First-principles data

[RPBE//rev-vdW-DF2] SiH4* + Cl* → SiH3* + HCl* on Ni/Si-terminated NiSi(111) with 6.9 Cl/nm² precoverage, 1.16 nm² surface supercell (remark: not checked against measurements; the layer rearranges into a higher form than its reference, and a lower one may exist): reaction energy with each species adsorbed separately = 0.07 eV